First-principles data

Q: What does r2SCAN give for MgAuO2 in Cmmm?
A: The RMS atomic displacement (Mg, a axis, 298 K) is 0.080 Å, the root-mean-square displacement of magnesium atoms along b at 298 K is 0.083 Å, the Mg c-axis RMS displacement at 298 K is 0.085 Å, the RMS atomic displacement (Au, a axis, 298 K) is 0.064 Å, the root-mean-square displacement of gold atoms along b at 298 K is 0.062 Å and the Au c-axis RMS displacement at 298 K is 0.073 Å.

Task: estimate the r2SCAN+U result for KV(SO4)2 in R-3.
Answer: O c-axis RMS displacement at 298 K 0.138 Å and u_rms,⊥c(O, 298 K) 0.107 Å

Task: estimate the r2SCAN+rVV10 result for ordered Cd0.5Zn0.5Se in Pmn2_1.
Answer: RMS atomic displacement (Cd, a axis, 298 K) 0.141 Å, root-mean-square displacement of cadmium atoms along b at 298 K 0.131 Å, Cd c-axis RMS displacement at 298 K 0.146 Å, RMS atomic displacement (Zn, a axis, 298 K) 0.122 Å, root-mean-square displacement of zinc atoms along b at 298 K 0.124 Å and Zn c-axis RMS displacement at 298 K 0.121 Å

Q: What does r2SCAN give for Na2Zn2Si2O7 in Ama2?
A: The RMS atomic displacement (Si, a axis, 298 K) is 0.069 Å, the root-mean-square displacement of silicon atoms along b at 298 K is 0.078 Å, the Si c-axis RMS displacement at 298 K is 0.072 Å, the RMS atomic displacement (O, a axis, 298 K) is 0.096 Å, the root-mean-square displacement of oxygen atoms along b at 298 K is 0.098 Å and the O c-axis RMS displacement at 298 K is 0.089 Å.

Task: estimate the r2SCAN result for the yttrium copper tin sulfide Y3CuSnS7 in P6_3.
Answer: Y c-axis RMS displacement at 298 K 0.106 Å, u_rms,⊥c(Y, 298 K) 0.097 Å, Cu c-axis RMS displacement at 298 K 0.171 Å, u_rms,⊥c(Cu, 298 K) 0.096 Å, Sn c-axis RMS displacement at 298 K 0.079 Å and u_rms,⊥c(Sn, 298 K) 0.099 Å

Q: What does r2SCAN give for thomsenolite (NaCaAlF6·H2O)?
A: The RMS atomic displacement (Al, a axis, 298 K) is 0.078 Å, the root-mean-square displacement of aluminum atoms along b at 298 K is 0.077 Å, the Al c-axis RMS displacement at 298 K is 0.074 Å, the RMS atomic displacement (O, a axis, 298 K) is 0.105 Å, the root-mean-square displacement of oxygen atoms along b at 298 K is 0.101 Å and the O c-axis RMS displacement at 298 K is 0.106 Å.

Q: What does r2SCAN+U give for the bismuth chromium tin oxide BiCrSnO6 in P4_2nm?
A: The Bi c-axis RMS displacement at 298 K is 0.048 Å, the u_rms,⊥c(Bi, 298 K) is 0.057 Å, the Cr c-axis RMS displacement at 298 K is 0.051 Å, the u_rms,⊥c(Cr, 298 K) is 0.058 Å, the Sn c-axis RMS displacement at 298 K is 0.049 Å and the u_rms,⊥c(Sn, 298 K) is 0.058 Å.

Task: estimate the r2SCAN+rVV10 result for CdSb2 in I4122.
Answer: Cd c-axis RMS displacement at 298 K 0.126 Å, u_rms,⊥c(Cd, 298 K) 0.175 Å, Sb c-axis RMS displacement at 298 K 0.119 Å and u_rms,⊥c(Sb, 298 K) 0.119 Å

Q: What does r2SCAN give for Mg3CdO4 in Pmn21?
A: The RMS atomic displacement (Mg, a axis, 298 K) is 0.078 Å, the root-mean-square displacement of magnesium atoms along b at 298 K is 0.078 Å, the Mg c-axis RMS displacement at 298 K is 0.083 Å, the RMS atomic displacement (Cd, a axis, 298 K) is 0.086 Å, the root-mean-square displacement of cadmium atoms along b at 298 K is 0.088 Å and the Cd c-axis RMS displacement at 298 K is 0.093 Å.

Q: What does r2SCAN+rVV10 give for the strontium zinc arsenide Sr2ZnAs2 in Ibam?
A: The RMS atomic displacement (As, a axis, 298 K) is 0.102 Å, the root-mean-square displacement of arsenic atoms along b at 298 K is 0.096 Å and the As c-axis RMS displacement at 298 K is 0.092 Å.

Task: estimate the r2SCAN result for monoclinic gadolinium oxide in C2/m.
Answer: RMS atomic displacement (Gd, a axis, 298 K) 0.077 Å, root-mean-square displacement of gadolinium atoms along b at 298 K 0.065 Å, Gd c-axis RMS displacement at 298 K 0.073 Å, RMS atomic displacement (O, a axis, 298 K) 0.098 Å, root-mean-square displacement of oxygen atoms along b at 298 K 0.082 Å and O c-axis RMS displacement at 298 K 0.088 Å

Task: estimate the r2SCAN result for ZnBeGe2N4 in I-4.
Answer: Zn c-axis RMS displacement at 298 K 0.067 Å, u_rms,⊥c(Zn, 298 K) 0.063 Å, Be c-axis RMS displacement at 298 K 0.071 Å, u_rms,⊥c(Be, 298 K) 0.071 Å, Ge c-axis RMS displacement at 298 K 0.052 Å and u_rms,⊥c(Ge, 298 K) 0.053 Å

Q: What does r2SCAN give for the tantalum cobalt boride TaCo2B4 in Immm?
A: The RMS atomic displacement (Ta, a axis, 298 K) is 0.040 Å, the root-mean-square displacement of tantalum atoms along b at 298 K is 0.040 Å, the Ta c-axis RMS displacement at 298 K is 0.043 Å, the RMS atomic displacement (Co, a axis, 298 K) is 0.059 Å, the root-mean-square displacement of cobalt atoms along b at 298 K is 0.055 Å and the Co c-axis RMS displacement at 298 K is 0.047 Å.

Q: What does r2SCAN give for VCr2Ga intermetallic in Ama2?
A: The RMS atomic displacement (Ga, a axis, 298 K) is 0.070 Å, the root-mean-square displacement of gallium atoms along b at 298 K is 0.071 Å and the Ga c-axis RMS displacement at 298 K is 0.068 Å.

Task: estimate the r2SCAN result for the thulium rhenium oxide Tm6ReO12 in R-3.
Answer: Tm c-axis RMS displacement at 298 K 0.065 Å, u_rms,⊥c(Tm, 298 K) 0.068 Å, Re c-axis RMS displacement at 298 K 0.055 Å, u_rms,⊥c(Re, 298 K) 0.055 Å, O c-axis RMS displacement at 298 K 0.075 Å and u_rms,⊥c(O, 298 K) 0.084 Å

Task: estimate the r2SCAN result for Cu2CdSiSe4 in I-42m.
Answer: Se c-axis RMS displacement at 298 K 0.102 Å and u_rms,⊥c(Se, 298 K) 0.102 Å

Task: estimate the r2SCAN result for Ag3Cu3P2S8 in P1.
Answer: RMS atomic displacement (Ag, a axis, 298 K) 0.146 Å, root-mean-square displacement of silver atoms along b at 298 K 0.177 Å, Ag c-axis RMS displacement at 298 K 0.176 Å, RMS atomic displacement (Cu, a axis, 298 K) 0.127 Å, root-mean-square displacement of copper atoms along b at 298 K 0.141 Å and Cu c-axis RMS displacement at 298 K 0.135 Å

Task: estimate the r2SCAN result for the strontium dysprosium rhodium oxide Sr3DyRhO6 in R-3c.
Answer: Sr c-axis RMS displacement at 298 K 0.074 Å, u_rms,⊥c(Sr, 298 K) 0.075 Å, Dy c-axis RMS displacement at 298 K 0.057 Å, u_rms,⊥c(Dy, 298 K) 0.065 Å, Rh c-axis RMS displacement at 298 K 0.052 Å and u_rms,⊥c(Rh, 298 K) 0.057 Å

Q: What does r2SCAN give for HfMnSi in Pnma?
A: The RMS atomic displacement (Hf, a axis, 298 K) is 0.057 Å, the root-mean-square displacement of hafnium atoms along b at 298 K is 0.060 Å, the Hf c-axis RMS displacement at 298 K is 0.058 Å, the RMS atomic displacement (Mn, a axis, 298 K) is 0.065 Å, the root-mean-square displacement of manganese atoms along b at 298 K is 0.067 Å and the Mn c-axis RMS displacement at 298 K is 0.060 Å.

Task: estimate the r2SCAN result for AgPtRhO4 in Imma.
Answer: RMS atomic displacement (Rh, a axis, 298 K) 0.062 Å, root-mean-square displacement of rhodium atoms along b at 298 K 0.064 Å, Rh c-axis RMS displacement at 298 K 0.064 Å, RMS atomic displacement (O, a axis, 298 K) 0.077 Å, root-mean-square displacement of oxygen atoms along b at 298 K 0.076 Å and O c-axis RMS displacement at 298 K 0.078 Å

Q: What does r2SCAN+rVV10 give for the sodium lithium aluminum telluride NaLiAl2Te4 in I-4?
A: The Te c-axis RMS displacement at 298 K is 0.170 Å and the u_rms,⊥c(Te, 298 K) is 0.146 Å.

Task: estimate the r2SCAN result for andalusite (Al2SiO5).
Answer: RMS atomic displacement (Al, a axis, 298 K) 0.070 Å, root-mean-square displacement of aluminum atoms along b at 298 K 0.061 Å, Al c-axis RMS displacement at 298 K 0.055 Å, RMS atomic displacement (Si, a axis, 298 K) 0.056 Å, root-mean-square displacement of silicon atoms along b at 298 K 0.051 Å and Si c-axis RMS displacement at 298 K 0.056 Å

Task: estimate the r2SCAN result for Sr3V2H2O5 in Immm.
Answer: RMS atomic displacement (Sr, a axis, 298 K) 0.074 Å, root-mean-square displacement of strontium atoms along b at 298 K 0.078 Å, Sr c-axis RMS displacement at 298 K 0.069 Å, RMS atomic displacement (V, a axis, 298 K) 0.061 Å, root-mean-square displacement of vanadium atoms along b at 298 K 0.054 Å and V c-axis RMS displacement at 298 K 0.059 Å

Q: What does r2SCAN+rVV10 give for the strontium gallium arsenide Sr3Ga2As4 in C2/c?
A: The RMS atomic displacement (As, a axis, 298 K) is 0.094 Å, the root-mean-square displacement of arsenic atoms along b at 298 K is 0.086 Å and the As c-axis RMS displacement at 298 K is 0.105 Å.